- AlGa₃N₄(010) [wurtzite (11-20)] with a TiO₂(112) (I4₁/amd) overlayer: r2SCAN+rVV10 work of separation 2.30 J/m², shortest distance across 1.75 Å, interface dipole 1.02 eV
- BAs(111)A/BeS(111)B interface, coincidence cell 2: HSE06 (remark: not checked against measurements) valence offset (film less substrate) 2.92 eV, conduction offset (film less substrate) 0.60 eV
- NiCl₂(0001)/MnPS₃(001) interface: r2SCAN+rVV10 with HSE06 band edges valence offset (film less substrate) -1.49 eV, conduction offset (film less substrate) -0.24 eV
- NiAl(110) with a BaZrO₃(110) overlayer: r2SCAN+rVV10 (remark: it rests on a soft mode; this method missed its lab check) static permittivity of the film along the normal 48.6
- NbSe₃(101̄) with a MnIr(110) overlayer: r2SCAN+rVV10 work of separation 1.66 J/m², shortest distance across 2.32 Å, contact potential 0.12 eV
- a-Si₀.₆Mg₀.₄O₁.₁₆N₀.₂₉/1L MoS₂ insulator-semiconductor interface: dielectric-dependent PBE0 (remark: a learned potential made the glass; this method failed its lab check) computed insulator gap 6.443 eV
- SrHfO₃(001) (orthorhombic perovskite structure) covered by TiAl(101): r2SCAN+rVV10 (remark: this method failed a lab check: a work of adhesion's change between two substrates) work of separation 1.80 J/m², work of adhesion (at most twice the metal's surface energy) 1.80 J/m², contact angle 97 degrees
- β-Al₀.₇₅Ga₁.₂₅O₃/β-AlGaO₃ heterostructure, strained to β-AlGaO₃ (001): a dielectric-dependent hybrid + SOC (remark: this method failed a lab check: barrier for holes) hole barrier from the first layer into the second 0.074 eV
- Cmcm ZrSi(001) on R-3m BaGeF6(01-12): r2SCAN+rVV10 shortest distance across 2.22 Å, interface dipole 0.29 eV
- a-Hf₀.₆Ga₀.₄O₁.₁N₀.₄₇/InAs insulator-semiconductor interface: dielectric-dependent PBE0 (remark: a learned potential made the glass; this method failed its lab check) computed insulator gap 4.316 eV
- cubic CdS(111)A with a GaAs(111)B overlayer, coincidence cell 3: r2SCAN+rVV10 work of separation 1.60 J/m², shortest distance across 2.37 Å, interface dipole 0.77 eV
- B₆As(101̄1) with a CuAl₂(211) overlayer: r2SCAN+rVV10 shortest distance across 2.10 Å, interface dipole -0.87 eV
- a-Ge₀.₉Hf₀.₁O₂/GaN insulator-semiconductor interface: dielectric-dependent PBE0 (remark: a learned potential made the glass) computed insulator gap 6.754 eV
- MgIn on top of c-BN(110): r2SCAN with HSE06 band edges (remark: this method failed its lab check) electron barrier 2.19 eV, hole barrier 3.59 eV
- Nb(110) with a monoclinic Al₂O₃(100) overlayer: r2SCAN+rVV10 (remark: an idealized interface; this method failed its lab check) inverse interface capacitance with frozen ions -0.8 m²/F, added equivalent oxide thickness with frozen ions -0.3 Å
- Mo3Ge on SiGe(110): r2SCAN with HSE06 band edges electron barrier 0.61 eV, hole barrier 0.43 eV
- interface between Sb₃Tl and a-SiO₂: r2SCAN with HSE06 band edges (remark: a learned potential made the glass; doubtful) hole barrier 5.304 eV
- a-Zr₀.₉Ti₀.₁O₂/4H-SiC insulator-semiconductor interface: r2SCAN with hybrid band edges (remark: a learned potential made the glass; this method failed a lab check: barrier for electrons) electron barrier 0.356 eV
- Immm Ti3B4(001) on I4/mcm AgAuF4(101): r2SCAN+rVV10 with HSE06 band edges (remark: this method failed a lab check: a barrier's change between two metals on one substrate) electron barrier 0.62 eV, hole barrier 1.68 eV
- I4/mmm Mn3Ga(001) on Pm-3m SrTiO3(100): r2SCAN+rVV10 (remark: this method failed a lab check: work of separation) work of separation 2.56 J/m²
- interface between crystalline NbZrN₂ and a-HfO₂: r2SCAN with HSE06 band edges (remark: a learned potential made the glass; doubtful) hole barrier 4.46 eV
- Ga₂AsP(100) [zincblende (110)] with a Pt₂Si(112) overlayer: r2SCAN+rVV10 (remark: this method failed a lab check: work of separation) work of separation 1.96 J/m²
- P42/nmc HfO2(100) on P4/nmm WO3(001): r2SCAN+rVV10 with HSE06 band edges valence offset (film less substrate) 1.08 eV, conduction offset (film less substrate) 5.72 eV
- Ru2P on Si(110): r2SCAN interface energy 0.15 J/m²
- ZnAl₂Se₄(001) with a Nb₃Si₂(100) overlayer: r2SCAN+rVV10 shortest distance across 2.49 Å, interface dipole -1.43 eV
- SrGa₄O₇(100) with a Cu₂SnTe₃(121) overlayer: r2SCAN+rVV10 shortest distance across 2.13 Å, interface dipole -0.96 eV
- Zr-terminated CaZrO₃(010) (orthorhombic perovskite structure) covered by NiAl(110): r2SCAN+rVV10 (remark: this method failed a lab check: a work of adhesion's change between two substrates) work of separation 1.28 J/m², work of adhesion (at most twice the metal's surface energy) 1.28 J/m², contact angle 111 degrees
- Ti₂AlN on top of SiGe(001): r2SCAN interface energy -0.38 J/m²
- Mg on top of CdSe(101̄0): r2SCAN interface energy -1.39 J/m²
- ZnGa₂O₄(001) (spinel structure) covered by Au(111): r2SCAN+rVV10 (remark: this method failed a lab check: a work of adhesion's change between two substrates) work of separation 0.95 J/m², work of adhesion (at most twice the metal's surface energy) 0.95 J/m², contact angle 103 degrees
- Zn(0001) on C-ended WC(0001) (tungsten carbide structure): r2SCAN+rVV10 work of separation 2.72 J/m², work of adhesion (at most twice the metal's surface energy) 1.15 J/m², contact angle 0 degrees, spacing 1.71 Å
- V₂O₅(001)/CsAgO(110) interface: r2SCAN+rVV10 with HSE06 band edges valence offset (film less substrate) -1.75 eV, conduction offset (film less substrate) -1.65 eV